Computed values

At the DFT-LDA level, Cr3Sn [Pm-3n] shows a frequency of the lowest Γ-point optical mode (negative values denote imaginary frequencies) of 94.76 cm⁻¹. According to DFT (PBEsol), Cu<sub>4</sub>AgSn [C2] has a frequency of the lowest Γ-point optical mode (negative values denote imaginary frequencies) of 61.41 cm⁻¹. At the EAM (force field) level, nickel trialuminide (NiAl<sub>3</sub>) [Pmmm] (+1.6% biaxial strain in the (001) plane) shows a frequency of the lowest Γ-point optical mode (negative values denote imaginary frequencies) of 141.4 cm⁻¹. According to r2SCAN meta-GGA, SmLa2O4Cl [P4/mmm] has a frequency of the lowest Γ-point optical mode (negative values denote imaginary frequencies) of 24.07 cm⁻¹. According to PET-MAD-S 1.6 (machine-learned potential), Hf<sub>6</sub>AlGa<sub>2</sub>N<sub>3</sub> [C2/m] has a frequency of the lowest Γ-point optical mode (negative values denote imaginary frequencies) of 93.25 cm⁻¹. At the PET-OMat-S (machine-learned potential) level, BaPtS3 [P63/mmc] shows a frequency of the lowest Γ-point optical mode (negative values denote imaginary frequencies) of -30.46 cm⁻¹. According to SevenNet-0 (machine-learned potential), Ca<sub>5</sub>Au<sub>4</sub>Tl [P4/mmm] has a frequency of the lowest Γ-point optical mode (negative values denote imaginary frequencies) of 24.39 cm⁻¹. At the DFT (PBEsol) level, titanium orthosilicate (TiSiO<sub>4</sub>) [Pmmm] (-3% biaxial strain in the (001) plane, other dimensions held) shows a frequency of the lowest Γ-point optical mode (negative values denote imaginary frequencies) of 90.49 cm⁻¹. According to rVV10, C<sub>9</sub>H<sub>11</sub>NS<sub>3</sub> [P1] has a frequency of the lowest Γ-point optical mode (negative values denote imaginary frequencies) of 56.58 cm⁻¹. According to PET-OMat-S (machine-learned potential), K<sub>3</sub>TaSeTe<sub>3</sub> [R3m] has a frequency of the lowest Γ-point optical mode (negative values denote imaginary frequencies) of 42.13 cm⁻¹. According to r2SCAN meta-GGA, lithium gallium nitride (Li<sub>3</sub>GaN<sub>2</sub>) [Ia-3] (-3% biaxial strain in the (110) plane, other dimensions held) has a frequency of the lowest Γ-point optical mode (negative values denote imaginary frequencies) of 163.1 cm⁻¹, an average high-frequency dielectric constant of 4.629 and a n<sub>avg</sub> (long-wavelength limit, mean over directions) of 2.152. At the PET-OMat-S (machine-learned potential) level, MnPtAu<sub>2</sub> [P4/mmm] (remark: not the ground state) shows a frequency of the lowest Γ-point optical mode (negative values denote imaginary frequencies) of 85.01 cm⁻¹. At the MACE-MPA-0 (machine-learned potential) level, Sn2Cd2S3Te [P4mm] shows a frequency of the lowest Γ-point optical mode (negative values denote imaginary frequencies) of -104.8 cm⁻¹. At the SevenNet-0 (machine-learned potential) level, CdIn3Ir4Rh4Al4 [P-43m] shows a frequency of the lowest Γ-point optical mode (negative values denote imaginary frequencies) of 67.34 cm⁻¹. At the rVV10 level, CS<sub>14</sub> [R-3m] (at 6 GPa) shows a frequency of the lowest Γ-point optical mode (negative values denote imaginary frequencies) of 38.20 cm⁻¹. According to PET-OMat-S (machine-learned potential), TiReAs<sub>2</sub> [Pmc2<sub>1</sub>] has a frequency of the lowest Γ-point optical mode (negative values denote imaginary frequencies) of 109.7 cm⁻¹. At the Stillinger-Weber (force field) level, Hg3Zn2S5 [I-4m2] shows a frequency of the lowest Γ-point optical mode (negative values denote imaginary frequencies) of 33.20 cm⁻¹. According to r²SCAN+D3(BJ), C32H16O6 [P21/c] (at 2 GPa) has a frequency of the lowest Γ-point optical mode (negative values denote imaginary frequencies) of 21.56 cm⁻¹. According to DFT (PBEsol), a nanosheet of WMoS<sub>3</sub>Se (+1% uniaxial strain in its plane, at right angles to a shortest lattice vector) has a frequency of the lowest Γ-point optical mode (negative values denote imaginary frequencies) of 124.3 cm⁻¹. According to DFT-LDA, xenon difluoride (XeF<sub>2</sub>) [I4/mmm] has a frequency of the lowest Γ-point optical mode (negative values denote imaginary frequencies) of 128.3 cm⁻¹. According to MACE-MPA-0 (machine-learned potential), Mn<sub>2</sub>AlGaN [P4/mmm] has a frequency of the lowest Γ-point optical mode (negative values denote imaginary frequencies) of 131.9 cm⁻¹. According to PET-OMat-S (machine-learned potential), Cu3NiAl6 [Amm2] has a frequency of the lowest Γ-point optical mode (negative values denote imaginary frequencies) of 76.54 cm⁻¹. At the HSE06+D3(BJ) level, TaNbSe [P4mm] shows a frequency of the lowest Γ-point optical mode (negative values denote imaginary frequencies) of 42.52 cm⁻¹. According to r2SCAN meta-GGA, Ag<sub>4</sub>CuIn [F-43m] has a frequency of the lowest Γ-point optical mode (negative values denote imaginary frequencies) of -59.64 cm⁻¹. According to PET-OMAD-S (machine-learned potential), WZr<sub>2</sub>Mo<sub>2</sub>C<sub>5</sub> [R3m] has a frequency of the lowest Γ-point optical mode (negative values denote imaginary frequencies) of 40.25 cm⁻¹. According to PET-OMat-S (machine-learned potential), Ca<sub>2</sub>Zn<sub>4</sub>AlSi<sub>3</sub> [C222] has a frequency of the lowest Γ-point optical mode (negative values denote imaginary frequencies) of -86.19 cm⁻¹. At the MACE-MPA-0+D3(BJ) (machine-learned potential) level, Y<sub>6</sub>MoO<sub>12</sub> [R-3] shows a frequency of the lowest Γ-point optical mode (negative values denote imaginary frequencies) of 102.3 cm⁻¹. According to GFN1-xTB (tight binding), cooperite (platinum(II) sulfide) (+1.5% biaxial strain in the (001) plane, other dimensions held) (remark: doubtful: it relaxed to a cell whose proportions differ from the given one's by over 8%) has a frequency of the lowest Γ-point optical mode (negative values denote imaginary frequencies) of 75.76 cm⁻¹. At the PET-OMat-S (machine-learned potential) level, Al<sub>4</sub>NP<sub>2</sub>Sb [Amm2] shows a frequency of the lowest Γ-point optical mode (negative values denote imaginary frequencies) of 51.70 cm⁻¹. At the PET-OMAD-S (machine-learned potential) level, La<sub>4</sub>PtSe<sub>3</sub> [Cmmm] shows a frequency of the lowest Γ-point optical mode (negative values denote imaginary frequencies) of 37.92 cm⁻¹. At the MACE-MPA-0 (machine-learned potential) level, HfPtO<sub>4</sub> [I4<sub>1</sub>md] shows a frequency of the lowest Γ-point optical mode (negative values denote imaginary frequencies) of 82.68 cm⁻¹. At the r²SCAN+D3(BJ) level, S<sub>2</sub>As<sub>2</sub>O<sub>9</sub> [P2<sub>1</sub>/c] (at 1.5 GPa) shows a frequency of the lowest Γ-point optical mode (negative values denote imaginary frequencies) of 29.23 cm⁻¹.